Calculated properties

Formula, Symmetry, System, Method, 3rd-order/2nd-order force ratio in percent for thermal displacements with classical statistics, % of heat-carrying phonon scattering from 4ph processes, Percentage contribution of tunneling to thermal conductivity
ScBiO₄, "Cmmm, orthorhombic", for T = 600 K, r²SCAN, 21, 8, 4
Al₅Co₂, "P6₃/mmc, hexagonal", for T = 300 K, r²SCAN, 14, 4, 6